First-principles data

| formula | method | remark | bond dissociation energy (BDE) at 0 K [eV] |
|---|---|---|---|
| gas-phase dissociation SiCpF3 → SiF3 + Cp | ωB97M-V//ωB97X-D3(BJ) | not checked against measurements | 3.54 |
| gas-phase dissociation AlMe(NHMe) → Al(NHMe) + CH3 | ωB97M-V//ωB97X-D3(BJ) | not checked against measurements | 1.56 |